[OFR2] InGa3BNP4 (Cm) (remark: doubtful: it includes the strain energy of another functional's geometry): formation energy referenced to the Cm phases of Ga4BNP4 and In4BNP4 = 15.14 meV atom⁻¹